Within r2SCAN, the (110) surface plane of AuCuAl₄ in Cmme, orthorhombic (8.8 Å film) is found to have a theoretical electronic band gap of 0.00 eV.
The (112̄0) surface plane of CuCrS₂ (copper chromium disulfide) in R3m, rhombohedral (5.2 Å film) was studied in r2SCAN, where its E_vac − EF equals 5.21 eV.
Within PET-OMAD-S (machine-learned potential), the (112̄0) surface plane of PbSiC₂ in R3m, rhombohedral (5.1 Å film) is found to have a surface energy γ of 1.05 J m-2.
Within MACE-MPA-0 (machine-learned potential), Se on the P site in LaRu₂P₂ in I4/mmm, tetragonal (1 in 10) is found to have a substitutional energy of 0.92 eV.
Ba2TiNbS6 in P-3m1 was studied in PBEsol, where its a-axis length equals 6.725 Å, its length of lattice vector c equals 5.680 Å, its D_calc equals 4.537 g/cc, its mean distance to the closest neighbouring atom equals 2.618 Å and its shortest interatomic distance equals 2.429 Å.
Within LDA, a 2D sheet of Bi₂Te₂Se in R3̄m, rhombohedral (2 layers) is found to have an E_vac − E_VBM of 5.25 eV.
A neutral Ba vacancy in cubic double perovskite barium zinc tungstate (40-atom cell) was studied in PBE (remark: doubtful: the moment doesn't fit the electron count, so bands are partly filled on this k-mesh), where its theoretical widest band gap in the vicinity of the Fermi level equals 3.040 eV and its theoretical highest occupied to lowest unoccupied eigenvalue gap equals 0.000 eV.
ordered Sr₃Al₀.₅Ga₀.₅N₃ in P6̄, hexagonal was studied in PBE, where its cell volume per atom equals 19.5 Å³ per atom.